Within HSE06 hybrid DFT, orthorhombic Y$_{2}$Rh$_{2}$Zn in Immm, #71 is found to have a density of states within about 0.2 eV of the Fermi energy of 0.415 states/eV per atom.